Simulation summary

V2AlC (P63/mmc), N trapped at a vacancy of C by r2SCAN (remark: not checked against measurements) => log10 of the vacancies per host atom needed to trap half of the N (100 °C) -42.7, log10 of the vacancies per host atom needed to trap half of the N (400 °C) -24.0, log10 of the vacancies per host atom needed to trap half of the N (800 °C) -15.3